Simulation summary

| crystal | system | functional | remark | result |
|---|---|---|---|---|
| atomic F adsorbed on hydroxylated anatase TiO2(001), with 4.7 terminal OH per nm² | coverage 0.78 per nm² | ωB97M-V//r2SCAN+rVV10 | not checked against measurements; the real surface's reconstruction is left out | adsorption energy (negative if bound) -1.74 eV; adsorption energy (against half a free F2 molecule) -0.92 eV |
| O3 adsorbed on hydroxylated wurtzite ZnO(10-10), with 3.0 terminal OH, 3.0 bridging OH and 3.0 H2O per nm² | coverage 0.75 per nm², intact | rev-vdW-DF2//r2SCAN+rVV10 | not checked against measurements; the gap nearly closes, so it's sensitive to the cell and method | adsorption energy (negative if bound) -0.30 eV |
| SiH3CH2CHCH2 adsorbed on Co/Si-terminated CoSi(100) | - | rev-vdW-DF2 | this method missed its lab check; some starts fell apart, so it may be short-lived | adsorption energy (negative if bound) -2.22 eV; formation energy (against CH4(g), SiH4(g) and H2(g)) 0.82 eV |
| EtOH adsorbed on 4H-SiC(0001), with one H on each top Si atom | coverage 1.02 per nm², intact | r2SCAN+rVV10 | not checked against measurements | adsorption energy (negative if bound) -0.22 eV |
| C2H6 on an initially clean (111) surface of Cu2O | molecularly adsorbed at 0.81 per nm² | r2SCAN+rVV10 | - | adsorption energy (negative if bound) -0.49 eV |
| MoO2Cl2 on H-terminated Si(111), all top-layer Si dangling bonds capped by H | molecularly adsorbed at 0.87 per nm² | RPBE-D3//r2SCAN+rVV10 | not checked against measurements; at best metastable, as a reacted form is lower in r2SCAN+rVV10 | adsorption energy (negative if bound) -0.35 eV |
| HNEtMe adsorbed on a free monolayer of MoS2 | molecularly adsorbed at 0.72 per nm² | ωB97M-V//r2SCAN+rVV10 | not checked against measurements | adsorption energy (negative if bound) -0.46 eV |
| SiBr3CH3 adsorbed on Si-terminated C54-TiSi2(111) | - | rev-vdW-DF2 | this method missed its lab check | adsorption energy (negative if bound) -0.47 eV; formation energy (against CH4(g), SiH4(g), HBr(g) and H2(g)) -2.72 eV |
| SiH2(NMe2)2 adsorbed on TiN(111), with a full layer of NH in the places of the next N | molecularly adsorbed at 1.08 per nm² | r2SCAN+rVV10 | not checked against measurements; an idealized termination | adsorption energy (negative if bound) -0.53 eV |
| BCl3 on clean Pt(111) | molecularly adsorbed at 0.94 per nm² | vdW-DF2 | the same calculation in r2SCAN+rVV10 missed its lab check | adsorption energy (negative if bound) -0.36 eV |
| AlMe3 adsorbed on bare RuAl(110) | coverage 1.00 per nm², intact | vdW-DF2 | the same calculation in r2SCAN+rVV10 missed its lab check; counts from the monomer, though the vapour can be largely dimers | adsorption energy (negative if bound) -0.81 eV |
| SiH3(NMe2) adsorbed on amorphous InGaZnO4 with 6.9 OH per nm² | molecularly adsorbed at 0.86 per nm² | ωB97M-V//r2SCAN+rVV10 | not checked against measurements; partly dissociated, with a bond stretched by over 18%; one small patch, and a learned potential made the glass; the surface is metastable, as it has a lower form | adsorption energy (negative if bound) -1.27 eV |